Simulation summary

We ran PBEsol on substitutional Al on the Ti site in the Ti3AlC(001)/m-HfO2(001)/Ti3AlC(001) metal–insulator–metal stack (electrode surface layer at interface 1, site coordination 4 Al + 1 C + 1 O, 7.5×10¹³/cm²) (remark: one site in one model; not checked against measurements) and found that its formation energy at the electrode's Fermi level (against fcc Al and hcp Ti) is 1.11 eV.

We ran LAK on O on N's site in a stack of monoclinic HfO2(010) between TiN(001) electrodes with 3.7 more O per nm² (at interface 1 in the electrode's terminating plane, bound to 5 Ti, defect density 9.4×10¹³ per cm²) (remark: one site in one model; not checked against measurements) and found that its formation energy at the electrode's Fermi level (against O2 molecules and N2 molecules) is -2.40 eV.

When V_O defect in a stack of m-ZrO2(010) sandwiched between TiN(001) electrodes, with added O at an areal density of 5.5 nm⁻² (interface 2, m-ZrO2 side, 4.6 Å from the electrode's surface plane, site bonded to 4 Zr, 9.2×10¹³ /cm²) is calculated with HSE06 (remark: one site in one model; only metastable here; not checked against measurements), the formation energy at the electrode's Fermi level (against O2 molecules) is 5.82 eV, the scavenging energy to move this site's O into the electrode (negative if favourable) (on an inner site of the electrode's N, which is pushed towards the interface or into it) is 4.90 eV, the scavenging energy to move this site's O into the electrode (negative if favourable) (in a vacancy of N that the electrode already has) is 1.36 eV and the energy to move this site's O to the nearer interface (negative if favourable) is 4.21 eV.

We ran HSE06 on substitutional Ta on the Hf site in the TaC(001)/m-HfO2(001)/TaC(001) metal–insulator–metal stack (3.3 Å from the electrode's outer plane at interface 1, in the monoclinic HfO2, at a site bonded to 1 C + 5 O, 7.5×10¹³ per cm²) (remark: one site in one model; the defect moves or rebonds away from this site; includes another atom's leaving its site; includes a wider rearrangement of the stack; a hybrid's energy for a metal is a doubtful reference; not checked against measurements) and found that its formation energy at the electrode's Fermi level (against bcc Ta and hcp Hf) is 1.52 eV.

We ran HSE06 on La on Zr's site in a stack of orthorhombic Hf0.5Zr0.5O2 between TiN(111) electrodes (2.5 Å from the electrode's outer plane at interface 1, at a site bonded to 6 O, 6.3×10¹³ per cm²) (remark: one site in one model; run without spin; a hybrid's energy for a metal is a doubtful reference; not checked against measurements) and found that its formation energy at the electrode's Fermi level (against double hcp La and hcp Zr) is -1.00 eV.

We ran LAK on interstitial F in a stack of a-SiO2 between Ru(0001) electrodes, O-enriched by 1.1 per nm² (3.5 Å into the electrode, measured from interface 2, 10.5×10¹³/cm²) (remark: one site in one model; not checked against measurements) and found that its formation energy at the electrode's Fermi level (against F2 molecules) is 2.14 eV.

When N at O's lattice site in an m-HfO2(010) stack between Mo(110) electrodes (distance to the outermost electrode plane 1.4 Å, interface 1, neighbours: 2 Hf, 2 Mo, sheet density 9.4×10¹³ cm⁻²) is calculated with r2SCAN (remark: one site in one model; not checked against measurements), the formation energy at the electrode's Fermi level (against N2 molecules and O2 molecules) is 2.10 eV.

We ran r2SCAN on F_O point defect in a-HfO2 sandwiched by Pt(111) contacts (distance to the outermost electrode plane 2.7 Å, interface 1, neighbours: 2 Hf, 1 Pt, sheet density 9.9×10¹³ cm⁻²) (remark: one site in one model; not checked against measurements) and found that its formation energy at the electrode's Fermi level (against F2 molecules and O2 molecules) is -0.90 eV.